formula & system & functional & length of the newly formed Ge-Si bond in the product [Å] & length of the newly formed H-Si bond in the product [Å] \\
\hline
H-terminated Si(001)-(2×1) except at the reaction site & reaction GeH3C4H9(g) → GeH2C4H9* + H* (dissociative adsorption) at neighbouring atoms of two dimers in one row (bare Si and bare Si), periodic surface cell, 2.36 nm² & r2SCAN+rVV10 & 2.39 & 1.49 \\